Simulation summary

| Formula | Symmetry | Case | Method | Remark | Effective mass of electrons [m_e] |
|---|---|---|---|---|---|
| CdCl2 | R-3m | sheet, 3 layers | r2SCAN+D3(BJ) | - | 0.40 |
| MoWS<sub>2</sub>Te<sub>2</sub> | Cm, monoclinic | two-dimensional crystal, 1 monolayer | vdW-DF-C09 | doubtful | 0.96 |
| Sn<sub>3</sub>S<sub>5</sub>Se | Cm, monoclinic | two-dimensional crystal, 2 layers thick | PBEsol+D3(BJ) | doubtful | 0.36 |
| HfSSe | P3m1, trigonal | - | PBE+D3(BJ) | - | 0.50 |
| Ga<sub>2</sub>AlIn<sub>3</sub>N<sub>6</sub> | P31m, trigonal | - | r2SCAN | - | 0.12 |
| PbSeO<sub>3</sub> | - | two-dimensional crystal | r2SCAN | - | 1.01 |
| Cd<sub>2</sub>ZnMgO<sub>4</sub> | Cmc2<sub>1</sub>, orthorhombic | - | r2SCAN+rVV10 | - | 0.19 |
| beta-PbO | Pbcm, orthorhombic | two-dimensional crystal, 1 monolayer | PBE+D3(BJ) | - | 0.39 |